First-principles data

According to DFT-HSE06, KCmMo$_{2}$O$_{8}$ [I-4] has a theoretical bandgap of 4.73 eV.